Computed values

Crystal & Case & Method & Remark & Result \\
\hline
clean (0001) face of Al$_{2}$O$_{3}$ in the alpha phase & C atom (bonded to 2 H, N and C; one of 4 alike) of intact adsorbed Hf(NEtMe)4, coverage 0.73 per nm² & PBEsol ΔSCF on r2SCAN+rVV10 geometries & not checked against measurements & E$_{B}$(C 1s) − E$_{B}$(C 1s of C bonded to 2 H, N and C in gas-phase Hf(NEtMe)4) -0.32 eV \\
Ru(0001), with a quarter layer of O in hcp hollows (2×2) & C atom (bonded to 3 H and N; 1.9 Å above the adsorbate-free surface's top heavy atom; one of 7 alike) of intact adsorbed Sn(NMe2)4, coverage 0.99 per nm² & RPBE ΔSCF on r2SCAN+rVV10 geometries & not checked against measurements; at best metastable, as a reacted form is lower; a bond of the surface opens & ΔBE(C 1s) relative to C bound to 3 H and N in TDMASn vapor after adding the pre-adsorption work function φ -1.43 eV \\
H-terminated Si$_{0.5}$Ge$_{0.5}$(100)-(2×1) (one H per dimer atom) & C atom (in C2H5; bonded to 3 H and C) of reacted C2H4 (turned into C2H5 (with H from the slab, on Si)), coverage 0.82 per nm² & r2SCAN ΔSCF on r2SCAN+rVV10 geometries & not checked against measurements; one random arrangement of the alloy; other products may be lower & C 1s CLS vs. the C site with 2 H and one C as bonded neighbors in gas-phase C$_{2}$H$_{4}$ -1.42 eV; ΔBE_initial-state(C 1s) vs. C bonded to 2 H and C in C$_{2}$H$_{4}$(g) 0.16 eV; ΔBE_final-state(C 1s) vs. C bonded to 2 H and C in C$_{2}$H$_{4}$(g) -1.58 eV \\
α-cristobalite SiO$_{2}$(101) with 4.9 Q³ silanols/nm² & C atom (in C2H6NSi; bonded to 3 H and N) of the adsorbed product of the step O-SiH(NMe2)2* → O-SiH(NMeCH2)* + HNMe2 (earlier: SiH(NMe2)3 binds at O-H and loses NMe2 as HNMe2), coverage 0.61 per nm² & HSE06 ΔSCF on r2SCAN+rVV10 geometries & not checked against measurements; the product may have lower forms & C 1s CLS (ref.: C bonded to 3 H and N in SiH(NMe2)3 gas) 0.30 eV \\
clean (110) surface of molybdenum & C atom (in C4H4S; bonded to H and C, and to 3 Mo of the surface) of reacted thiophene (rearranged), coverage 0.89 per nm² & PBEsol ΔSCF on r2SCAN+rVV10 geometries & not checked against measurements; other products may be lower & core-level C 1s binding-energy shift (relative to C bonded to H, C and S in gaseous thiophene, after adding the adsorbate-free surface's work function) -2.06 eV \\
Ir(111)-(2×2) with 0.25 ML of O in fcc sites & C atom (in C5H5Ru; bonded to H, 2 C and Ru; one of 5 alike) of the adsorbed product of the step RuCp2 → Ru(C5H5)* + C5H5*, coverage 0.98 per nm² & PBEsol ΔSCF on r2SCAN+rVV10 geometries & not checked against measurements; the product may have lower forms & C 1s core-level shift (CLS) referenced to C with one H, 2 C and one Ru as neighbors in the free ruthenocene molecule, with the adsorbate-free substrate's work function added 0.00 eV \\
CoSi$_{2}$(111) (bare, Si-Co-Si termination) & C atom (bonded to H and 2 C; one of 5 alike) of intact adsorbed aniline, coverage 0.91 per nm² & RPBE ΔSCF on r2SCAN+rVV10 geometries & not checked against measurements & C 1s binding energy plus the adsorbate-free surface's work function, relative to the binding energy of C bonded to H and 2 C in aniline vapor with heavy neighbors 1.39 and 1.39 Å away -0.47 eV \\
hydroxylated monoclinic HfO2(-111), with 2.3 terminal OH and 2.3 bridging OH per nm² & C atom (in C3H9Si; bonded to 3 H and Si; one of 3 alike) of reacted SiMe3Cl (split into C3H9Si (on O) and Cl (on Hf)), coverage 0.76 per nm² & PBEsol ΔSCF on r2SCAN+rVV10 geometries & not checked against measurements; other products may be lower & C 1s core-level shift with respect to C bound to 3 H and Si in gaseous trimethylchlorosilane -0.89 eV \\
pristine monoclinic ZrO$_{2}$($\bar{1}$11) & C atom (bonded to 3 H and C) of intact adsorbed EtSH, coverage 0.75 per nm² & HSE06 ΔSCF on r2SCAN+rVV10 geometries & not checked against measurements & binding-energy shift of the C 1s photoelectron peak relative to C attached to 3 H and one C in gaseous ethanethiol -0.73 eV \\
InGaZnO$_{4}$ (amorphous, bare surface) & C atom (bonded to 3 H and Ga; C-Ga 2.01 Å) of intact adsorbed GaMe3, coverage 0.86 per nm² & r2SCAN ΔSCF on r2SCAN+rVV10 geometries & not checked against measurements; one small patch, and a learned potential made the glass; at best metastable, as a reacted form is lower & chemical shift ΔE$_{b}$ of the C 1s core level relative to C with 3 H and one Ga as bonded neighbours in an isolated Ga(CH3)3 molecule -0.30 eV; initial-state part of the C 1s shift (relative to C bonded to 3 H and Ga in gaseous GaMe3) 0.95 eV; final-state (screening) part of the C 1s shift (relative to C bonded to 3 H and Ga in gaseous GaMe3) -1.25 eV \\
clean AlN(10$\bar{1}$0) surface & C atom (in C6H18HfN3; bonded to 3 H and N; C-N 1.48 Å; one of 5 alike) of the adsorbed product of the step Hf(NMe2)4 → Hf(NMe2)3* + NMe2*, coverage 1.08 per nm² & r2SCAN ΔSCF on r2SCAN+rVV10 geometries & not checked against measurements; the product may have lower forms & C 1s binding energy minus that of C bonded to 3 H and one N in Hf(NMe2)4 gas -0.13 eV; initial-state C 1s binding energy shift (vs. C bound to 3 H and N in gaseous TDMAH) 1.16 eV; screening component of ΔE$_{B}$(C 1s) vs. C bound to 3 H and N in TDMAH vapor -1.29 eV \\
zincblende BN & C incorporated on the B sublattice complexed with O incorporated on the N sublattice, charge 0, atom: C with 3 N at 1.46 to 1.47 Å, part of the defect & r2SCAN ΔSCF & such values missed their lab check & C 1s core-level shift with respect to C_N in the -1 charge state 3.78 eV; initial-state C 1s binding-energy shift with respect to the C_N defect with charge -1 4.42 eV; final-state component of the C 1s CLS (vs. C_N with q = -1) -0.64 eV \\